amorphous Si2N2O with NH2, OH and NH surface densities of 1.7, 3.4 and 3.4 nm⁻², respectively, etch step (*NH)2(*O)Si(OH) + HF(g) + H2O(g) → (*NH)(*O)SiF(OH) + *NH2 + H2O(g) (HF breaking the Si-N back bond, with H2O as the proton's relay), at the Si that starts bonded to O at 1.62, O at 1.66, N at 1.70 and N at 1.73 Å, whose 1.73 Å bond breaks, 1.18 nm² cell
functional: r²SCAN+rVV10
remark: one patch of a glass that a learned potential made; one site of one small amorphous model; the surface is metastable, as it has a lower form
highest occupied level of the slab (before the step, relative to vacuum): -5.58 eV
lowest unoccupied level of the slab (before the step, relative to vacuum): -1.15 eV

bixbyite In2O3 (Ia-3, cubic), Mo-for-In substitution, C2-symmetric In site, charge +3, no free-carrier scattering, 1e20 defects/cm³
functional: PBEsol (partly with r²SCAN force constants) + T-matrix and Boltzmann transport
remark: the same calculation in r2SCAN missed its lab check on dopants that give free carriers; the defect's scattering is probably a little low
mean phonon-defect scattering rate (0.5 THz): 0.098 ns⁻¹
mean phonon-defect scattering rate (1 THz): 1.4 ns⁻¹
mean phonon-defect scattering rate (1.5 THz): 7.0 ns⁻¹
mean phonon-defect scattering rate (2 THz): 27 ns⁻¹
mean phonon-defect scattering rate (3 THz): 120 ns⁻¹
mean phonon-defect scattering rate (4 THz): 120 ns⁻¹

polar orthorhombic (Pca21) Hf0.5Zr0.5O2 with Gd on 3.12% of the cation sites, Ga on 3.12% of the cation sites and compensating vacancies on 1.56% of the O sites, stress-free, one quasi-random Hf15Zr15GdGaO63 cell, uniform polarization reversal with the polar and spacer layers swapping roles
functional: r²SCAN+rVV10
remark: this method missed its lab check; real films switch at far lower fields
intrinsic coercive field from the path's steepest slope (forward): 9.3 MV/cm
intrinsic coercive field from the path's steepest slope (backward): 8.2 MV/cm

ring-opening reaction of cyclo[C(O)CCHCHCHCCH2CH2]* to adsorbed CCHCHCHCCH2CH2CO over Rh(211)
functional: rev-vdW-DF2
remark: not checked against measurements
reaction energy (each species adsorbed separately): -0.37 eV